First-principles data

According to DFT (r2SCAN), Na2In2S3Se (C2, monoclinic) has a ΔE_f of -1.06 eV/atom. According to PET-OMat-S (machine-learned potential), Zn2N (Pnnm, orthorhombic) has a ΔE_f of 0.28 eV/atom. In the lab, ZnTe (zincblende, F-43m) shows a formation enthalpy of -120.5 kJ/mol (298 K). At the DFT (r2SCAN) level, hexagonal ZnTe (P6_3mc, hexagonal) shows a ΔE_f of -0.56 eV/atom. According to DFT (PBEsol), Hf3NbCN3 (Pm-3m, cubic) has a ΔE_f of -1.59 eV/atom.